Within B2GP-PLYP-D3(BJ)//ωB97X-D3(BJ), gaseous RuI4⁻ (sextet, anion of: ruthenium tetraiodide) (remark: a ground state's spin is unsure) is found to have an electronic spin-state splitting E_quartet − E_sextet of 0.10 eV and a ΔE_el(S = 5/2 → S = 1/2) of -0.02 eV.

the decomposition of surface-bound CH2NH2 to surface-bound CHNH2 and hydrogen adatom on W(110) was studied in non-spin-polarized r2SCAN+rVV10//rev-vdW-DF2 (remark: the same calculation in rev-vdW-DF2 missed its lab check; these minima needn't be the lowest), where its E_TS − E_min, with min the local minimum just before the transition state equals 0.556 eV and its reverse activation barrier from the local minimum immediately after the transition state equals 1.061 eV.

a free pair of neutral technetium and mercury atoms (lowest electronic state found, relative to the separate atoms) was studied in scalar-relativistic CCSD(T) (remark: not checked against measurements), where its interatomic potential energy U(r) at r = 2.6 Å equals 0.360 eV.

Within PBEsol ΔSCF on r2SCAN geometries, a zinc–oxygen divacancy in indium gallium zinc oxide (InGaZnO4) [P2/m] (Ga and Zn ordered in rows, charge 0, on the O site with 2 Ga at 1.88 to 2.15 Å and 2 Zn at 1.97 Å, atom: O with 2 Ga at 1.88 to 1.95 Å and 2 Zn at 2.12 to 2.15 Å, 2.3 Å from the defect) (remark: such values missed their lab check) is found to have an O 1s XPS chemical shift vs. the equivalent site in the defect-free crystal of 0.82 eV and an O 1s core-level binding energy shift relative to the average over O sites in the perfect crystal of 0.91 eV.

CCF2_ads on iridium (111) was studied in rev-vdW-DF2 (remark: this method missed its lab check), where its E_form (ref. CH4(g), HF(g), H2(g)) equals 2.97 eV.

the gas-phase reaction [BeH2]2 → 2 BeH2 was studied in a collision-limit estimate on PBE0-D3(BJ) (remark: not checked against measurements), where its log₁₀ of the upper-bound high-pressure-limit rate coefficient in s⁻¹ at 200 °C equals 0.2, its log₁₀ of the upper-bound high-pressure-limit rate coefficient in s⁻¹ at 300 °C equals 3.0 and its log₁₀ of the upper-bound high-pressure-limit rate coefficient in s⁻¹ at 400 °C equals 4.9.

the removal of one fluorine atom from an isolated HfF4(CO) molecule to leave HfF3(CO) was studied in PBE0-D3(BJ)//ωB97X-D3(BJ) (remark: not checked against measurements), where its energy required to break the bond at T = 0 K equals 6.23 eV.

Within LAK ΔSCF on r2SCAN geometries, an In atom (with a share of the trapped electrons; neighbours O at 2.14, 2.17 and 2.20 Å; nearest metal Ga at 2.71 Å; 5.78 Å from the defect) at interstitial H (charge -1; as a hydroxyl; nearest metals Zn at 2.5 Å, In at 2.7 Å, Zn at 2.7 Å, In at 3.0 Å and Ga at 3.1 Å) in amorphous mixed oxide of indium, gallium and zinc in the atomic proportions 2:2:1 (remark: not checked against measurements; a learned potential made the glass; metals trap two of the electrons, and in HSE06 such forms are almost never as stable as charge +1; without the cell's charged background, about 0.2 eV higher per unit of positive charge) is found to have an In 3d core-level binding energy shift relative to the In average in the defect-free film of -0.14 eV.

gaseous Rh(NH2)3 (name: triamidorhodium) was studied in binary-encounter-Bethe (BEB) theory on Hartree-Fock orbitals with an ωB97M-V threshold (remark: not checked against measurements; Hartree-Fock's electronic state may differ from DFT's), where its total ionization cross section at an incident electron energy of 8 eV equals 0.0203 Å², its total ionization cross section at an incident electron energy of 10 eV equals 0.699 Å², its total ionization cross section at an incident electron energy of 12 eV equals 1.48 Å², its total ionization cross section at an incident electron energy of 15 eV equals 3.11 Å², its total ionization cross section at an incident electron energy of 20 eV equals 5.82 Å² and its total ionization cross section at an incident electron energy of 30 eV equals 9.78 Å².

the aqueous cleavage of the Si-O bond of SiF2-O in the ring SiF2O(SiH2O)3 (a cluster model of SiO2) by HF (3 further explicit waters, etchant at 1 mol/L, associative path) was studied in ωB97M-V/C-PCM//B3LYP-D4 (remark: this method missed its lab check; in ωB97M-V/SMD it lies below a neighboring minimum, so is no barrier from that side), where its ΔG(separated reactants → H-transfer TS3) at 25 °C equals 38.7 kJ/mol.

Within B2GP-PLYP-D3(BJ)//ωB97X-D3(BJ), the ionizing electron–RhCl(PF3) collision producing RhCl + PF3⁺ + 2e in the gas phase (remark: not checked against measurements; a ground state's spin is unsure) is found to have a thermochemical reaction threshold ΔE(0 K) of 13.17 eV.

Within PBE0-D3(BJ)//ωB97X-D3(BJ), the removal of one fluorine atom from an isolated SiF(OH)2 molecule to leave Si(OH)2 (remark: not checked against measurements) is found to have an energy required to break the bond at T = 0 K of 4.56 eV.